formula	case	method	remark	E_em for hole capture at q = -2 (vertical, if radiative) [eV]	E_opt (vertical), hole photoionization to the valence band from charge -1 [eV]
monoclinic hafnium dioxide	Pb-for-Hf substitution, net spin 1 μB at charge -1 and 0 μB at charge -2	DD-r2SCAN	one charge is never the lowest (negative U); the host also self-traps holes; such values missed their lab check	2.47	4.64